Simulation summary

## FrAlS$_2$ [C2/c, No. 15]
r2SCAN+rVV10 results
ΔE$_f$: -1.59 eV per atom

## calcium gallium sulfide [Cccm, No. 66]
r²SCAN results
direction-averaged optical dielectric constant: 5.165
polarization-averaged long-wavelength refractive index: 2.273

## Cu$_3$AgIn [Cm, No. 8]
vdW-DF3-opt1 results
mean atomic volume: 14.4 Å³/atom

## Cu$_6$TaVTe$_8$ [P-4m2, No. 115]
GGA-PBEsol results
Debye temperature (elastic): 204.9 K